Calculated properties

PBEsol predicts that the (110) face of tetragonal intermetallic YHfIr₂ (P4/mmm) (4.5 Å slab) has a surface energy of 1.61 J/m2.

r2SCAN predicts that the (100) face of tetragonal intermetallic FePdNi (I4mm) (6.5 Å slab) (remark: doubtful: it includes the strain energy of another functional's geometry) has a surface energy of 2.08 J/m2.